DFT results

With DFT (PBEsol), we obtain for monoclinic Ti$_8$Cd$_3$Cu (No. 12) (remark: doubtful: the cell and its end members may not have kept one structure) a Ti$_2$Cu–Ti$_2$Cd mixing energy (I4/mmm endmembers as reference) of 37.79 meV atom⁻¹.
Calculations on orthorhombic Ti$_4$CdCu (No. 65) with DFT (r2SCAN) (remark: doubtful: the cell and its end members may not have kept one structure) yield a Ti$_2$Cu–Ti$_2$Cd mixing energy (I4/mmm endmembers as reference) of 57.27 meV atom⁻¹.